Rh2 Ta1 (space group P-1)
functional: GGA-PBEsol
lattice parameter a: 3.923 Å
b: 4.730 Å
c-axis length: 5.434 Å
density: 14.48 g/cm3
mean nearest-neighbour distance: 2.671 Å
avg. distance from Rh to its 12 NNs: 2.756 Å

Zn3Al (space group I4/mmm)
functional: HSE06 hybrid DFT
ΔEf: 0.0 eV per atom

Br1 I1 O1 Sr2 (space group Ima2), +0.75% biaxial strain parallel to (100)
functional: r2SCANh
theoretical minimum vertical band gap: 4.712 eV
strain energy: 0.425 meV per atom
mean in-plane stress (negative in compression): 0.293 GPa

Ga1 Se2 Y1 (space group Pm)
functional: HISS
theoretical bandgap: 1.1 eV

In2 Sc2 Zr1 (space group I4/mmm)
functional: GGA-PBEsol
volume per atom: 23 Å3/atom

copper metasilicate (CuSiO3) (space group Pmma), uniaxial strain ε = -1.5% along [010]
functional: rVV10
remark: not the ground state
net spin moment: 0.2 μ_B/atom

H5 K2 Sc1 (space group P4/mmm)
functional: GGA-PBEsol
remark: without LO-TO splitting
highest Γ-point phonon frequency: 1639 cm-1

Cr1 Ti4 (space group I4/m)
functional: r2SCAN meta-GGA
volume per atom: 16 Å3/atom

SnHfO4 (space group Pmn21)
functional: r2SCAN meta-GGA
density: 8.104 g/cm3
mean nearest-neighbour distance: 2.067 Å
lattice parameter a: 3.208 Å
b: 9.602 Å
c-axis length: 4.804 Å
mean bond length between the Hf site and its 6 nearest neighbours: 2.086 Å

In1 Sr2 (space group I4/mmm)
functional: optB88-vdW
ΔEf: -0.3 eV per atom

hexagonal perovskite barium nickelate, ε = -3% along [0001], all other strain components zero
functional: DFT-LDA
theoretical bandgap: 1.1 eV

Cd3SbBr3 (space group Pm)
functional: GGA-PBEsol
hole effective mass mh* harmonically averaged over directions: 0.182 mₑ
GH: 5.33 GPa
E_VRH: 13.97 GPa
νH: 0.312
longitudinal sound speed in the polycrystalline material: 2.081 km/s
S-wave velocity of the polycrystalline material: 1.088 km/s

Rh1 Si2 Ti2 (space group P4/mbm)
functional: PET-OMat-S (machine-learned potential)
volume per atom: 15 Å3/atom

Hf1 Mo1 S3 Te1 (space group P3m1), -0.8% biaxial strain parallel to (0001)
functional: rVV10
remark: without LO-TO splitting
highest Γ-point phonon frequency: 372 cm-1

Ag1 Ni3 Ru2 (space group P4/mmm), cell parameters taken from Fe2Ni3Ag
functional: r2SCAN meta-GGA
remark: doubtful: it relaxed to a cell whose proportions differ from the given one's by over 8%
lowest optical phonon frequency at Γ (imaginary shown as negative): 109.6 cm-1

Cu1 Pt1 Sn2 Sr1 (space group I-4m2)
functional: PET-OMat-S (machine-learned potential)
volume per atom: 24 Å3/atom